DFT results

compound & space group & functional & remark & E$_{mix}$ (ref. SrYAl$_4$ and SrYGa$_4$, both F$\bar{4}$3m) [meV/atom] \\
\hline
orthorhombic SrYAl$_2$Ga$_2$ & Imm2 & DFT (PBEsol) & doubtful: two programs disagree under PBEsol & -11.40 \\